{"formula": "Ti at the Σ5 (001) twist grain boundary in fcc Al", "case": "one solute atom per 0.80 nm²", "xc": "DFT (r2SCAN)", "remark": "this method missed its lab check; may depend on the cell's size", "lowest segregation energy, referenced to a substitutional site in bulk Al (negative values favour segregation) [eV]": -0.26}